DFT results

amorphous In-Ga-Zn oxide (In:Ga:Zn = 5:1:3), O atom (bonded to 3 In at 2.06 to 2.08 Å), defect-free, quenched sample 3 by LAK on r2SCAN geometries (remark: such values missed their lab check; a learned potential made the glass) -> oxygen-17 quadrupolar coupling C_Q 4.35 MHz
gaseous Mn(OH)(CO)3, name: tricarbonyl(hydroxo)manganese by ωB97M-V//ωB97X-D3(BJ) -> energy change of the cation on relaxation from the neutral geometry -1.77 eV, energy change on structural relaxation of the anion after vertical electron attachment -0.49 eV
β-Si3N4(0001) slab with coverages of 6.0 nm⁻² for Si-H and 6.0 nm⁻² for NH, reaction BuSH → SBu* + H* (by S-H scission, opening one of the surface's Si-N bonds; BuSH = butanethiol), 1.50 nm² cell, gas at 10 Pa by transition-state theory on ωB97M-V//r2SCAN+rVV10 (remark: r2SCAN+rVV10 missed its lab check on sticking probabilities; a lower path may exist; with estimated vibrations) -> log k (base 10, k in s⁻¹) for the surface reaction from the adsorbed state at 250 °C -8.5
am-InGaZnO4, O atom (bonded to 2 In, 1 Ga and 1 Zn; 3.34 Å from the defect) at interstitial H (charge +1; as a hydroxyl; nearest metals Zn at 2.5 Å, Zn at 2.5 Å, In at 2.6 Å, In at 2.8 Å and In at 3.1 Å) by r2SCAN (remark: not checked against measurements; a learned potential made the glass; includes a lasting rearrangement of the glass; without the cell's charged background, about 0.2 eV higher per unit of positive charge; with the core hole its sign may differ) -> initial-state O 1s core-level binding energy shift relative to the O average in the defect-free film 0.55 eV, initial-state ΔBE(O 1s) vs. the same atom without the defect 0.12 eV
clean W(110) surface, tetrakis(dimethylamido)hafnium adsorbed on a full inhibitor layer of C6H6 (bound by C6H6 → C6H5* + ½ H2; 2.7 per nm²), 1.48 nm² cell by transition-state theory on optB88-vdW//r2SCAN+rVV10 (remark: not checked against measurements; with estimated vibrations) -> Arrhenius activation energy E_a,des for desorption of the intact molecule, T = 250 °C 0.97 eV, log10 k_des (k_des in s⁻¹) for desorption of the intact molecule at 150 °C 7.5, log10 k_des (k_des in s⁻¹) for desorption of the intact molecule at 250 °C 9.8, log10 k_des (k_des in s⁻¹) for desorption of the intact molecule at 350 °C 11.2
Hf(C2H5)Cl3···Zn(C2H5)Cl product complex formed by gas-phase ligand exchange between HfCl4 and Zn(C2H5)2, singlet by r2SCAN-D4//ωB97X-D3(BJ) (remark: not checked against measurements) -> H − H(separated reactants) at 298 K -45.7 kJ mol⁻¹
vanadium incorporated in place of zirconium in a single 1T-ZrS2 layer in vacuum by r2SCAN+rVV10 (remark: not checked against measurements) -> formation energy when neutral (from bcc V and hcp Zr) 2.99 eV
the asymmetric 46.8° grain boundary (1 -12 8)/(14 -3 2) (Σ19) in fcc Rh by r2SCAN -> radius of the largest sphere containing no nuclei 2.11 Å